DFT results

Task: estimate the ωB97X-D3(BJ) result for the gas-phase reaction CpRu(CO)2(C2H5) + CH<sub>3</sub>SH → Ru(C<sub>2</sub>H<sub>5</sub>)(CH<sub>3</sub>S)(CO)<sub>2</sub> + C5H6.
Answer: Ru-S distance (new bond in the first product) 2.29 Å, Ru-S Mayer bond order (new bond in the first product) 1.01, Hirshfeld charge on the Ru in the first product 0.29 e, H-C distance (new bond in the second product) 1.11 Å and H-C Mayer bond order (new bond in the second product) 0.92